vdW-DF-cx gives Ti2VNi (space group P4/mmm) a density of states N(E) averaged over approximately EF ± 0.2 eV of 1.114 states/eV per atom and a Fermi velocity averaged over the Fermi surface of 3.010 10⁵ m/s.

hybrid DFT (HSE06) predicts that ZnZr2ScN (space group #123) has a density of states N(E) averaged over approximately EF ± 0.2 eV of 0.341 states/eV per atom, a GH of 98.24 GPa, a polycrystalline Young's modulus (Hill) of 238.7 GPa, a second-order elastic constant C11 of 309.3 GPa, a second-order elastic constant C12 of 72.67 GPa and a second-order elastic constant C13 of 60.45 GPa.

DFT (PBEsol) predicts that Ti2PtN (space group R-3m) has a density of states N(E) averaged over approximately EF ± 0.2 eV of 0.569 states/eV per atom, a Fermi velocity averaged over the Fermi surface of 3.454 10⁵ m/s, a GH of 104.1 GPa, a polycrystalline Young's modulus (Hill) of 271.9 GPa, a second-order elastic constant C11 of 384.4 GPa and a second-order elastic constant C12 of 139.7 GPa.

DFT (r2SCAN) predicts that VW2TaP4 (space group #187) has a density of states N(E) averaged over approximately EF ± 0.2 eV of 0.461 states/eV per atom.

optB86b-vdW predicts that Pd2PtHf (space group #139) has a density of states N(E) averaged over approximately EF ± 0.2 eV of 0.400 states/eV per atom and a Fermi velocity averaged over the Fermi surface of 4.608 10⁵ m/s.

PBEsol+SOC predicts that Al2PdIr2FeTi2 (space group #115) has a density of states N(E) averaged over approximately EF ± 0.2 eV of 0.512 states/eV per atom, a largest on-site spin moment of 0.804 μB and a maximum magnitude of the site-projected orbital moment of 0.004 μB.

DFT (r2SCAN) gives PtMo2Ti3 (space group #123) (pressurized to 6 GPa) a density of states N(E) averaged over approximately EF ± 0.2 eV of 0.939 states/eV per atom.

SG4 predicts that InZnCu (space group #216) has a density of states N(E) averaged over approximately EF ± 0.2 eV of 0.328 states/eV per atom and a Fermi velocity averaged over the Fermi surface of 12.86 10⁵ m/s.

r²SCAN+rVV10 predicts that Nb3Se2Te4 (space group #156) (pressurized to 1 GPa) has a density of states N(E) averaged over approximately EF ± 0.2 eV of 0.984 states/eV per atom.

DFT (PBEsol) gives Ti3Y (space group #194) (lattice parameters set to YZr3 values) a density of states N(E) averaged over approximately EF ± 0.2 eV of 1.795 states/eV per atom.

MS1 predicts that AlPdCuZr (space group #216) has a density of states N(E) averaged over approximately EF ± 0.2 eV of 0.402 states/eV per atom and a Fermi velocity averaged over the Fermi surface of 4.639 10⁵ m/s.

HSE12s predicts that AgCd (space group #141) has a density of states N(E) averaged over approximately EF ± 0.2 eV of 0.249 states/eV per atom.

hybrid DFT (HSE06) predicts that Li2PdBa (space group #166) has a density of states N(E) averaged over approximately EF ± 0.2 eV of 0.571 states/eV per atom and a Fermi velocity averaged over the Fermi surface of 3.476 10⁵ m/s.

r²SCAN-L predicts that marcasite-type RuN2 has a density of states N(E) averaged over approximately EF ± 0.2 eV of 0.396 states/eV per atom.

hybrid DFT (HSE06) gives W2SiP (space group #99) a density of states N(E) averaged over approximately EF ± 0.2 eV of 0.236 states/eV per atom and a Fermi velocity averaged over the Fermi surface of 7.202 10⁵ m/s.

DFT-LDA gives PbZnAg2Te4 (space group #121) (pressurized to 4 GPa) a density of states N(E) averaged over approximately EF ± 0.2 eV of 0.253 states/eV per atom.

HSE03 predicts that CaSrN4 (space group #5) (uniaxial strain ∥ [010]: +2%) has a density of states N(E) averaged over approximately EF ± 0.2 eV of 0.406 states/eV per atom, an energy difference ΔE with respect to the unstrained lattice of 0.972 meV/atom and a σ_uniaxial (tensile > 0) of 1.099 GPa.

DFT-LDA gives PbCo2La2Si (space group #99) (lattice parameters set to La2Co2GeSi values) a density of states N(E) averaged over approximately EF ± 0.2 eV of 0.724 states/eV per atom, a spin polarisation in the vicinity of the Fermi level of 21.74 % and a largest on-site spin moment of 0.339 μB.

DFT (r2SCAN) predicts that CrGe2 (space group #139) has a density of states N(E) averaged over approximately EF ± 0.2 eV of 0.138 states/eV per atom.

HISS predicts that Ni2RuSi3 (space group #123) (lattice parameters set to RuNi2Ga3 values) has a density of states N(E) averaged over approximately EF ± 0.2 eV of 0.177 states/eV per atom.

HSEsol predicts that Ru3W5 (space group #6) (lattice parameters set to W5Mo3 values) has a density of states N(E) averaged over approximately EF ± 0.2 eV of 0.591 states/eV per atom.

DFT (r2SCAN) predicts that La2BaO3 (space group #164) has a density of states N(E) averaged over approximately EF ± 0.2 eV of 0.366 states/eV per atom.

WC predicts that Pb2Si5C (space group #35) (lattice parameters set to Sn2Si5C values) has a density of states N(E) averaged over approximately EF ± 0.2 eV of 0.220 states/eV per atom.

DFT (r2SCAN) predicts that SnAlLa2 (space group #38) has a density of states N(E) averaged over approximately EF ± 0.2 eV of 0.944 states/eV per atom and a Fermi velocity averaged over the Fermi surface of 2.409 10⁵ m/s.